Calculated properties

Ru_Hf in a-Hf<sub>41</sub>Si<sub>11</sub>N<sub>48</sub>, sample mean, one value per site; DFT-r2SCAN (remark: not checked against measurements; a learned potential made the glass; the electronic state varies in some hops; some hops don't start from their lowest state; sites were chosen for an easy hop of the host's atom); energy barrier for hopping into an adjacent Hf vacancy: 1.15 eV